Simulation summary

We ran PBEsol ΔSCF on r2SCAN+rVV10 geometries on an N atom (in a molecule with no bond to the surface; bonded to 2 C and Ta; one of 4 alike) of intact adsorbed Ta(NMe2)5 on amorphous SiO2 surface at a coverage of 4.1 OH per nm² (coverage 0.69 per nm²) (remark: its lab check passed, but had no case like this; one small patch, and a learned potential made the glass; the surface is metastable, as it has a lower form; at best metastable, as a reacted form is lower) and found that its EB(N 1s) (adsorbate-free surface E_vac = 0, calibrated to one experimental line) is 402.89 eV.

When a surface N atom (bonded to 2 H and Si, and to Hf of the adsorbate; donating an H bond to N; 0.2 Å above the adsorbate-free surface's top heavy atom) beside the adsorbed product of the step N-Hf(NMe2)3* + N2H4 → N-Hf(NMe2)2(NHNH2)* + HNMe2 (earlier: Hf(NMe2)4 binds at N-H and loses NMe2 as HNMe2) on NH2- and NH-covered beta-phase Si3N4(0001) (6.0 and 6.0 per nm², respectively) (coverage 0.67 per nm²) is calculated with r2SCAN ΔSCF on r2SCAN+rVV10 geometries (remark: its lab check passed, but had no case like this; the product may have lower forms), the EB(N 1s) (adsorbate-free surface E_vac = 0, calibrated to one experimental line) is 402.23 eV, the N 1s binding energy shift relative to the substrate peak is 1.81 eV, the N 1s initial-state shift vs. the substrate line is 1.18 eV and the screening component of the substrate-referenced nitrogen 1s binding-energy shift is 0.63 eV.